First-principles data

a-InGaZnO4 (low density, 5.24 g/cc), O atom (bonded to 2 In, 1 Ga and 1 Zn; 2.84 Å from the defect) at interstitial H (charge -1; as H on metal; nearest metals Ga at 1.6 Å, In at 2.0 Å, Ga at 2.9 Å, Ga at 3.1 Å and Ga at 3.1 Å); HSE06 on r2SCAN geometries (remark: such values missed their lab check; a learned potential made the glass; usually not the lowest form at this charge); ¹⁷O quadrupole coupling C_Q (eQV_zz/h) 2.20 MHz
amorphous SiO2 with 4.1 OH/nm², tetraisopropoxohafnium adsorbed on a full inhibitor layer of bis(dimethylamino)dimethylsilane (bound by SiMe2(NMe2)2 + H* → SiC4H12N* + C2H7N; 2.1 per nm²), less one molecule per cell,, lateral cell area: 1.45 nm²; ωB97M-V//r2SCAN+rVV10 (remark: not checked against measurements; crowded by its periodic images; one patch of a glass that a learned potential made; the reference layer relaxed to a lower form; the slab has a lower form); ΔE_ads for the molecularly adsorbed state (negative = stable) -1.32 eV